DFT results

ωB97M-V without VV10//ωB97X-D3(BJ) gives gaseous NbI3 (name: niobium triiodide) a dipole moment of 0.92 D.
ωB97M-V/C-PCM//B3LYP-D4 gives the aqueous cleavage of the Si-O bond of Si(OSiH3)2F-OSiH3 (a cluster model of SiO2) by HF with H3O⁺ (3 further explicit waters, etchant at 1 mol/L, its parts already together, associative path) (remark: this method missed its lab check) a Gibbs energy of the reactant complex relative to the separated reactants (25 °C) of 45.9 kJ/mol, a Gibbs energy of the first transition state relative to the separated reactants (Si-F forms and H transfer, 25 °C) of 82.1 kJ/mol, a Gibbs energy of the first intermediate relative to the separated reactants (adduct, 25 °C) of 72.0 kJ/mol, a Gibbs energy of the second transition state relative to the separated reactants (H transfer, 25 °C) of 70.4 kJ/mol, a Gibbs energy of the second intermediate relative to the separated reactants (adduct, 25 °C) of 56.0 kJ/mol and a Gibbs energy of the product complex relative to the separated reactants (25 °C) of 28.8 kJ/mol.
ωB97M-V without VV10//ωB97X-D3(BJ) gives gaseous InMe2(StBu) (name: (tert-butanethiolato)dimethylindium) (remark: not checked against measurements) a mean static electronic polarizability of 20.5 Å³.
r2SCAN on r2SCAN+rVV10 geometries predicts that a C atom (bonded to 2 C; one of 2 alike) of gaseous 2-butyne (isolated molecule) has a Bader charge of C (ground state) of -0.51 e and a Bader charge of C (with the core hole, counting its charge) of -1.26 e.
RPBE//r2SCAN+rVV10 predicts that the removal of one surface atom as SiF4(g) on (0001) face of α-quartz (SiO<sub>2</sub>), originally adsorbate-free and capped by Si-O-Si bridges, with 2.8 × 10¹⁴ O atoms/cm² each replaced by 2 F (1.44 nm^2 surface supercell) (remark: not checked against measurements; a rebuilt layer, which a real surface needn't reach; an upper bound) has a removal energy (at the easiest site found, with any ligands taken from the surface) of 0.75 eV.
r²SCAN predicts that AlAu<sub>2</sub> (space group Pnma) (short axis b, intermediate axis a, long axis c) has a lattice constant a of 6.807 Å, a lattice constant b of 3.247 Å and a lattice constant c of 8.953 Å.
PBE0-D3(BJ)//ωB97X-D3(BJ) gives the gas-phase dissociation Rh(hfac)(C2H4)2 → Rh(C2H4)2 + hfac (hfac: hexafluoroacetylacetonato) (remark: not checked against measurements) a bond dissociation energy at 0 K of 4.01 eV.
PBE0-D3(BJ)/SMD//B3LYP-D4 gives the aqueous reaction Si(NH<sub>2</sub>)<sub>2</sub>NH(SiH<sub>2</sub>NH)<sub>3</sub> (ring cluster model of silicon nitride) + HF with Si–N cleavage at Si(NH<sub>2</sub>)<sub>2</sub>-NH (1 M etchant, 3 more waters treated explicitly, associative channel, distinct from the lowest-lying path found) (remark: this method missed its lab check; ωB97M-V's Si-N barriers are far below those from measured etch rates) a Gibbs energy barrier at 25 °C (largest rise from the reactants or any minimum reached first) of 61.8 kJ/mol.